Simulation summary

## Si4O5N2 (amorphous), reaction Si-N + H2O → Si-OH + H-N of one molecule with one Si-N bond, at one 1.76 Å bond picked as typical, with the attacked Si bonded to 3 O and 1 N, and the leaving N to 3 Si at angles of 111° and 119° to the bond
transition-state theory on r2SCAN+rVV10 results
remark: not checked against measurements; a learned potential made the glass; the highest of 2 saddles; no tunnelling or back reaction
log₁₀ A (pre-exponential factor A in s⁻¹, with zero-point correction, 900 °C): 11.7